r2SCAN predicts that TaW$_2$Co$_2$NiB$_3$(140) surface (Amm2, #38) has a workfunction of 4.66 eV. r2SCAN gives α-BaTi(PO$_4$)$_2$(11$\bar{2}$) surface an ionisation energy of 7.42 eV. r2SCAN gives Ba$_2$Sr$_2$As$_3$ (I2$_1$3, #199) a volume of 32.7 Å3/atom. r2SCAN gives orthorhombic LaYSiO4Te (Pbcm, No. 57) a net magnetization of 0.00 μB per atom. r2SCAN predicts that Y$_3$Ge$_2$Te (Pmmn, #59) has a volume of 25.0 Å3/atom. r²SCAN+U predicts that MnTiO$_4$ (P4/m, #83) (remark: the magnetic order is undecided) has a largest local moment of 2.66 Bohr magnetons, a net magnetization of 0.48 T and an energetic preference for ferromagnetism over the lowest-lying alternative ordering of 0.0 meV per magnetic atom. B3LYP predicts that Sr13YCu27PdO28 (P1) has a volume of 15.7 Å3/atom. r2SCAN predicts that Sc$_7$In$_2$B$_{10}$Sb (P3m1, #156) has a volume of 13.3 Å3/atom. r2SCAN predicts that PdAg$_2$(103) surface (I4/mmm, #139) (slab: large) has a r²SCAN adsorption energy of O of 1.66 eV, an energy of adsorption of OH (r²SCAN meta-GGA) of 0.48 eV and an atomic oxygen adsorption energy minus OH adsorption energy from the r²SCAN meta-GGA of 1.17 eV. HSE06 predicts that 2H-tantalum disulfide (P6$_3$/mmc, #194) has a theoretical electronic band gap of 0.00 eV. r2SCAN predicts that Ti2Os3Si (P63/mmc) has a theoretical electronic band gap of 0.00 eV. HSE06 gives RbPt$_3$In$_5$Ga (R$\bar{3}$m, #166) a theoretical electronic band gap of 0.00 eV.